DFT results

ωB97X-D3(BJ) predicts that the reactant complex of the gas-phase reaction Mo(cyclo[CH2CHCHCHCHCHCH])(CO)2 + Si(OH)2(OSiH3)2 → MoH(cyclo[CH2CHCHCHCHCHCH])(OSi(OH)(OSiH3)2)(CO)2 (singlet; second reactant: a molecular model of a geminal silanol; surface modeled: silica) has a C-Si Mayer bond order (extra bond between the reactants) of 0.12 and a sum of Hirshfeld atomic charges Σq over the fragment from reactant 1 of 0.24 e.
RPBE on rescaled r²SCAN geometries predicts that cleavage along a (111) plane doped with Nb at Al sites in cubic aluminum (Al) (space group Fm-3m) (3.63 Nb per nm² or 1 per 4 primitive cells of the plane, neutral cell, cut between atomic planes 2.30 Å apart) (remark: the same calculation in r2SCAN missed its lab check) has a relaxed ΔW_sep per Nb atom (bulk-to-surface E_seg, negative if embrittling) of 0.37 eV and a relative change in relaxed cleavage energy compared with the pristine crystal of 13.6 %.